Computed values

We ran AM05 on TaFe4Cd (F-43m) and found that its total magnetic moment per atom is 1.08 μB/atom.
When Ba₂MgHgAs₄ (I4̄m2) is calculated with LAK (remark: doubtful: it includes the strain energy of another functional's geometry), the heat of formation is -0.63 eV/atom.